## hcp Mg (P63/mmc), +1.5% biaxial strain in the (0001) plane
r2SCAN results
remark: doubtful
ΔE vs. the undeformed cell: 3.155 meV per atom